Simulation summary

With BEEF-vdW on rescaled rev-vdW-DF2 geometries, we obtain for Ta in place of one Pd atom in the top plane of the Pd(111) surface (remark: the same calculation in rev-vdW-DF2 missed its lab check on pure metals) a substitutional energy of Ta at the Pd site (μ_Ta and μ_Pd from the pure solids) of -2.03 eV and an impurity segregation energy, E(this site) − E(same site type 4.5 Å deep) of 0.90 eV. Calculations on a single S-for-Ru substitution 1.3 Å under the terminating Al plane of RuAl(100) with rev-vdW-DF2 (remark: this method missed its lab check on pure metals; metastable, as the impurity lies over 1 eV lower away from the site) yield an E_f(S_Ru) referenced to H₂S(g) − H₂(g) and solid Ru of 1.57 eV and an impurity segregation energy, E(this site) − E(same site type 4.3 Å deep) of 0.27 eV. With BEEF-vdW on rescaled rev-vdW-DF2 geometries, we obtain for Al_Mo defect 1.7 Å beneath the Si-terminated hexagonal MoSi₂(10-11) surface (relaxed Al position: off-site) (remark: the same calculation in rev-vdW-DF2 missed its lab check on pure metals) a substitutional energy of Al at the Mo site (μ_Al and μ_Mo from the pure solids) of 1.85 eV and an impurity segregation energy, E(this site) − E(same site type 4.6 Å deep) of -1.10 eV. With BEEF-vdW on rescaled rev-vdW-DF2 geometries, we obtain for one O atom filling a single Si vacancy 3.4 Å beneath the Si/Ti-terminated (210) facet of TiSi (axes b < c < a, O relaxes off the site) (remark: the same calculation in rev-vdW-DF2 missed its lab check on pure metals) an E_f(O_Si) referenced to H₂O(g) − H₂(g) and solid Si of 0.40 eV and an impurity segregation energy, E(this site) − E(same site type 5.0 Å deep) of -0.36 eV. Calculations on substitutional Ni at a top-layer Al site of the Al/Rh-terminated RhAl(110) surface with rev-vdW-DF2 (remark: this method missed its lab check on pure metals) yield an E_sub (Ni replacing Al, vs. solid Al and FM solid Ni) of 2.34 eV and an impurity segregation energy, E(this site) − E(same site type 4.3 Å deep) of 0.16 eV. Calculations on a single N-for-Si substitution 0.4 Å under the terminating Sc plane of ScSi(010) (axes c < a < b, N relaxes off the site) with r²SCAN+rVV10 on rescaled rev-vdW-DF2 geometries (remark: the same calculation in rev-vdW-DF2 missed its lab check on pure metals; run without spin, though it may be magnetic; a host atom moved far off its site) yield a substitution energy of N for Si (N referenced to gas-phase NH₃ minus 3/2 H₂, Si to solid Si) of 1.22 eV and an impurity segregation energy, E(this site) − E(same site type 5.4 Å deep) of -0.55 eV. With BEEF-vdW on rescaled rev-vdW-DF2 geometries, we obtain for one boron atom incorporated in MnP-type RhSi at the silicon lattice site 1.4 Å below the (011) surface terminated by silicon (b < a < c setting) (remark: the same calculation in rev-vdW-DF2 missed its lab check on pure metals) a substitution energy of B for Si (B referenced to gas-phase BH₃ minus 3/2 H₂, Si to solid Si) of 0.87 eV and an impurity segregation energy, E(this site) − E(same site type 4.2 Å deep) of -0.12 eV. With r²SCAN+rVV10 on rescaled rev-vdW-DF2 geometries, we obtain for Mo_Al in Al₃Ti(110) (Al termination, depth 5.4 Å) (remark: the same calculation in rev-vdW-DF2 missed its lab check on pure metals) a substitutional energy of Mo at the Al site (μ_Mo and μ_Al from the pure solids) of 1.34 eV. Calculations on the Si_Zr antisite 1.1 Å below the Si-terminated ZrSi₂(021) surface (axes c < a < b) with r²SCAN+rVV10 on rescaled rev-vdW-DF2 geometries (remark: the same calculation in rev-vdW-DF2 missed its lab check on pure metals) yield a substitutional energy of Si at the Zr site (μ_Si and μ_Zr from the pure solids) of 3.70 eV. Calculations on stepped Ir(211) with one top-plane Ir atom replaced by S (relaxed S position: off-site) with BEEF-vdW on rescaled rev-vdW-DF2 geometries (remark: the same calculation in rev-vdW-DF2 missed its lab check on pure metals) yield an E_f(S_Ir) referenced to H₂S(g) − H₂(g) and solid Ir of -1.54 eV and an impurity segregation energy, E(this site) − E(same site type 4.6 Å deep) of -4.10 eV. With rev-vdW-DF2, we obtain for substitutional In at the Si site 2.5 Å below the Ni/Si-terminated NiSi(111) surface (b < a < c setting) (remark: this method missed its lab check on pure metals) a substitution energy of In for Si (In referenced to gas-phase InH₃ minus 3/2 H₂, Si to solid Si) of -0.82 eV and an impurity segregation energy, E(this site) − E(same site type 4.9 Å deep) of -0.01 eV. With BEEF-vdW on rescaled rev-vdW-DF2 geometries, we obtain for S substituting for one Nb atom at a depth of 2.2 Å in Nb(110) (remark: the same calculation in rev-vdW-DF2 missed its lab check on pure metals; a whole plane shifted sideways, so it may depend on the slab's size) an E_f(S_Nb) referenced to H₂S(g) − H₂(g) and solid Nb of -0.17 eV and an impurity segregation energy, E(this site) − E(same site type 4.6 Å deep) of 0.09 eV. With r²SCAN+rVV10 on rescaled rev-vdW-DF2 geometries, we obtain for P in place of one Si atom 2.7 Å below the Si-terminated IrSi(011) surface (axes b < a < c) (remark: the same calculation in rev-vdW-DF2 missed its lab check on pure metals) a substitution energy of P for Si (P referenced to gas-phase PH₃ minus 3/2 H₂, Si to solid Si) of 0.29 eV and an impurity segregation energy, E(this site) − E(same site type 4.5 Å deep) of 0.12 eV. With RPBE on rescaled rev-vdW-DF2 geometries, we obtain for substitutional O on the Si site 2.8 Å below the Si/Ti-terminated C54-TiSi₂(131) surface (a < b < c setting, O relaxes off-site) (remark: the same calculation in rev-vdW-DF2 missed its lab check on pure metals) an E_f(O_Si) referenced to H₂O(g) − H₂(g) and solid Si of 1.80 eV and an impurity segregation energy, E(this site) − E(same site type 4.6 Å deep) of -0.32 eV. With BEEF-vdW on rescaled rev-vdW-DF2 geometries, we obtain for O in place of one Nb atom 4.1 Å below the Si-terminated NbSi2(10-12) surface (O relaxes off the site) (remark: the same calculation in rev-vdW-DF2 missed its lab check on pure metals) an E_f(O_Nb) referenced to H₂O(g) − H₂(g) and solid Nb of 4.39 eV. Calculations on substitutional I at the Ru site 4.2 Å below the Ru/Si-terminated (110) surface of CsCl-type RuSi with BEEF-vdW on rescaled rev-vdW-DF2 geometries (remark: the same calculation in rev-vdW-DF2 missed its lab check on pure metals) yield a substitution energy ΔE_sub (I source: HI gas minus 0.5 H₂, Ru sink: solid Ru) of 7.64 eV. Calculations on Zr at an Ru site in a-Ru₅₀Ta₅₀ (unweighted average over sites) with PBEsol on r²SCAN geometries (remark: not checked against measurements; a learned potential made the glass; only 2 sites gave a value) yield an E_sub with μ_Zr and μ_Ru set to the bulk elements of 0.74 eV. With rev-vdW-DF2, we obtain for Ag substituting for one W atom at a depth of 4.4 Å in W(110) (remark: this method missed its lab check on pure metals) a substitutional energy of Ag at the W site (μ_Ag and μ_W from the pure solids) of 2.38 eV. Calculations on Cu substituting for one Ta atom at a depth of 2.2 Å in Ta(110) with RPBE on rescaled rev-vdW-DF2 geometries (remark: the same calculation in rev-vdW-DF2 missed its lab check on pure metals) yield a substitutional energy of Cu at the Ta site (μ_Cu and μ_Ta from the pure solids) of 0.92 eV and an impurity segregation energy, E(this site) − E(same site type 4.6 Å deep) of 0.30 eV. Calculations on Zn in place of one Ta atom 0.8 Å below the Si-terminated TaSi2(10-12) surface (Zn relaxes off the site) with rev-vdW-DF2 (remark: this method missed its lab check on pure metals) yield a substitutional energy of Zn at the Ta site (μ_Zn and μ_Ta from the pure solids) of 1.62 eV and an impurity segregation energy, E(this site) − E(same site type 4.2 Å deep) of -2.02 eV. Calculations on Sn in place of one Ir atom 0.3 Å below the Al/Ir-terminated IrAl(110) surface with rev-vdW-DF2 (remark: this method missed its lab check on pure metals) yield a Sn-for-Ir substitution energy vs. α-Sn(s) and Ir(s) of 0.64 eV and an impurity segregation energy, E(this site) − E(same site type 4.4 Å deep) of -3.33 eV. Calculations on one Ru dopant at a first-layer Rh lattice site of the Rh(110) slab with RPBE on rescaled rev-vdW-DF2 geometries (remark: the same calculation in rev-vdW-DF2 missed its lab check on pure metals) yield a substitutional energy of Ru at the Rh site (μ_Ru and μ_Rh from the pure solids) of 0.41 eV and an impurity segregation energy, E(this site) − E(same site type 5.2 Å deep) of 0.38 eV. Calculations on Cu in place of one Ta atom 4.0 Å below the Al-terminated Al3Ta(110) surface with rev-vdW-DF2 (remark: this method missed its lab check on pure metals) yield a substitutional energy of Cu at the Ta site (μ_Cu and μ_Ta from the pure solids) of 1.47 eV. Calculations on Ga substituting for one Mo atom at a depth of 2.5 Å in Mo(111) with r²SCAN+rVV10 on rescaled rev-vdW-DF2 geometries (remark: the same calculation in rev-vdW-DF2 missed its lab check on pure metals) yield a substitution energy of Ga for Mo (Ga referenced to gas-phase GaH₃ minus 3/2 H₂, Mo to solid Mo) of -1.23 eV and an impurity segregation energy, E(this site) − E(same site type 5.2 Å deep) of 0.03 eV. With RPBE on rescaled rev-vdW-DF2 geometries, we obtain for a single Ti-for-W substitution 1.2 Å under the terminating Si plane of tetragonal WSi₂(112) (remark: the same calculation in rev-vdW-DF2 missed its lab check on pure metals) a substitutional energy of Ti at the W site (μ_Ti and μ_W from the pure solids) of -0.54 eV and an impurity segregation energy, E(this site) − E(same site type 5.1 Å deep) of -0.27 eV. With r²SCAN+rVV10 on rescaled rev-vdW-DF2 geometries, we obtain for substitutional Ti at the Al site 2.7 Å below the Al-terminated γ-TiAl(110) surface ((hkl) based on the 4-atom cell) (remark: the same calculation in rev-vdW-DF2 missed its lab check on pure metals; the slab may have a lower magnetic state) a substitutional energy of Ti at the Al site (μ_Ti and μ_Al from the pure solids) of 1.13 eV and an impurity segregation energy, E(this site) − E(same site type 5.5 Å deep) of 0.02 eV. Calculations on Sb in place of one Al atom 2.3 Å below the Al-terminated θ-CuAl2(001) surface with RPBE on rescaled rev-vdW-DF2 geometries (remark: the same calculation in rev-vdW-DF2 missed its lab check on pure metals) yield a substitution energy of Sb for Al (Sb referenced to gas-phase SbH₃ minus 3/2 H₂, Al to solid Al) of -0.01 eV and an impurity segregation energy, E(this site) − E(same site type 4.7 Å deep) of 0.06 eV. With RPBE on r²SCAN geometries, we obtain for Li at an Ta site in a-TaN (unweighted average over sites) (remark: not checked against measurements; a learned potential made the glass) an E_sub with μ_Li and μ_Ta set to the bulk elements of -0.03 eV. Calculations on Cu in place of one Co atom in the top plane of the Co/Si-terminated CoSi2(110) surface with rev-vdW-DF2 (remark: this method missed its lab check on pure metals) yield an energy to replace one cobalt atom with copper, using solid copper and ferromagnetic solid cobalt as reservoirs of 0.61 eV and an impurity segregation energy, E(this site) − E(same site type 3.8 Å deep) of -0.81 eV. Calculations on Ga substituting for one Ru atom at a depth of 2.1 Å in Ru(0001) with RPBE on rescaled rev-vdW-DF2 geometries (remark: the same calculation in rev-vdW-DF2 missed its lab check on pure metals) yield a substitution energy of Ga for Ru (Ga referenced to gas-phase GaH₃ minus 3/2 H₂, Ru to solid Ru) of -1.27 eV and an impurity segregation energy, E(this site) − E(same site type 4.2 Å deep) of -0.09 eV. With rev-vdW-DF2, we obtain for Ni substituting for one Cu atom at a depth of 3.6 Å in Cu(100) (remark: this method missed its lab check on pure metals) an E_sub (Ni replacing Cu, vs. solid Cu and FM solid Ni) of -0.02 eV and an impurity segregation energy, E(this site) − E(same site type 5.4 Å deep) of 0.01 eV. Calculations on Ir at an Mo site in a-MoN (unweighted average over sites) with PBEsol on r²SCAN geometries (remark: not checked against measurements; a learned potential made the glass) yield an E_sub with μ_Ir and μ_Mo set to the bulk elements of 2.08 eV.